DFT results

PBEsol predicts that the U-Ni-Sn compound UNiSn5 in P4/mmm has a theoretical E_g of 0.00 eV.

vdW-DF2 predicts that PAt3 in R-3 (remark: doubtful: it relaxed to a cell whose proportions differ from the given one's by over 8%) has a hole effective mass m_h* harmonically averaged over directions of 2.255 m_0, a Hill-averaged shear modulus G_H of 3.88 GPa, a polycrystalline Young's modulus (Hill) of 9.98 GPa, an elastic stiffness constant C11 of 16.59 GPa and an elastic stiffness constant C12 of 6.01 GPa.

r2SCAN gives the Co-Ag-Cu compound Co2AgCu3 in P4/mmm a formation energy of 0.19 eV atom⁻¹.

MS-PBEl gives thallium zinc tin selenide (Tl2ZnSnSe4) in I-42m a hole effective mass m_h* harmonically averaged over directions of 0.659 m_0.

Experimentally, Cu2ZnSiTe4 (tetragonal) has a density of 5.795 g/cm³ (from X-ray cell). r2SCAN predicts that Cu2ZnSiTe4 in P1 has a density of 5.705 g/cm3, an average nearest-neighbor distance of 2.560 Å, a lattice constant a of 7.291 Å, a unit-cell edge length b of 7.292 Å and a c of 8.465 Å.

PET-OMat-S (machine-learned potential) predicts that Co3Cu3Sb2 in Amm2 (remark: without LO-TO splitting) has a maximum zone-center phonon frequency (no LO-TO splitting) of 236 cm^-1.

PET-MAD-S 1.6 (machine-learned potential) predicts that the Zr-Pt-In-Ga compound Zr4PtIn2Ga in I4mm has a formation energy of -0.56 eV atom⁻¹.

BEEF-vdW predicts that MnIr2Sn4 in R-3m (remark: not the ground state) has a D(E) averaged from about 0.2 eV below to about 0.2 eV above E_F of 0.443 states/eV per atom, a spin polarization near E_F of -17.14 % and a maximum atom-resolved spin moment of 3.594 μ_B.